{"compound": "reaction Rh(MeCp)(chd)* → Rh(cyclo[CH2CHCHCHCHCH])(MeCp)* + H* on Rh(211) precovered with 1.7 (MeCp) per nm²", "system": "1.78 nm² cell, chd: 1,3-cyclohexadiene", "method": "RPBE//rev-vdW-DF2", "remark": "the layer has a lower arrangement that the search missed; the barrier may be too high, as the path starts above the reactants' lowest state; the saddle has no imaginary mode on a rigid slab; DFT didn't follow the whole path; the clean surface's value is doubtful", "coverage-induced shift of the transition-state energy from its clean-surface value, both relative to the gas phase [eV]": 2.43}
{"compound": "HI* dissociation into H* and I* on N(CH₃)₂-covered Mo(110) (N(CH₃)₂ coverage 4.5 nm⁻²)", "system": "surface cell area 1.12 nm²", "method": "optB88-vdW//rev-vdW-DF2", "remark": "the same calculation in rev-vdW-DF2 missed its lab check on clean surfaces' barriers; the layer rearranges into a higher form than its reference, and a lower one may exist; the clean surface was searched harder than the layer; the saddle is mainly another motion than the bond's breaking; the clean surface's value is doubtful", "coverage-induced shift of the transition-state energy from its clean-surface value, both relative to the gas phase [eV]": 0.64}
{"compound": "Ir(CH₂CHCH₂)₃* → Ir(CH₂CHCH₂)₂* + CH₂CHCH₂* on Ir(111) with 1.9 CH₂CHCH₂/nm² preadsorbed", "system": "surface cell area 1.61 nm²", "method": "r2SCAN+rVV10//rev-vdW-DF2", "remark": "the same calculation in rev-vdW-DF2 missed its lab check on clean surfaces' barriers; it binds differently on the clean surface; the clean surface's value is doubtful", "coverage-induced shift of the transition-state energy from its clean-surface value, both relative to the gas phase [eV]": 0.94}
{"compound": "Ru(dmpd)2* → Ru(CH₃C(CH)CHC(CH₂)CH₃)(dmpd)* + H* on Ru(101̄5) with 5.9 CO nm⁻² preadsorbed", "system": "1.69 nm² cell, dmpd: 2,4-dimethylpentadienyl", "method": "r2SCAN+rVV10//rev-vdW-DF2", "remark": "the same calculation in rev-vdW-DF2 missed its lab check on clean surfaces' barriers; it binds differently on the clean surface; the top lies below the separated reactants or products", "coverage-induced shift of the transition-state energy from its clean-surface value, both relative to the gas phase [eV]": 1.14}
{"compound": "reaction SiH3CH3* → CH3* + SiH3* on Ni/Si-terminated NiSi(111) precovered with 1.9 (EtCp) per nm²", "system": "surface cell area 1.54 nm²", "method": "r2SCAN+rVV10//rev-vdW-DF2", "remark": "the same calculation in rev-vdW-DF2 missed its lab check on clean surfaces' barriers; the clean surface was searched harder than the layer; only an estimate, as no saddle converged; it binds differently on the clean surface; the clean surface's cell may differ in width", "coverage-induced shift of the transition-state energy from its clean-surface value, both relative to the gas phase [eV]": -0.46}